Compound, Space group, Case, Method, Remark, Result
Al2MgSiN4, I-42m, Li substitutional on Mg, r²SCAN with HSE06 band edges, further charges may be stable, (-/0) thermodynamic transition level above the valence band edge 1.39 eV; (-/0) thermodynamic transition level below the conduction band edge 3.10 eV
Ga2PdTm, Cmcm, "(110) face, terminated by 2 Ga, with Pd beneath", r2SCAN, -, outward displacement of the outermost Ga atoms relative to the slab centre -0.14 Å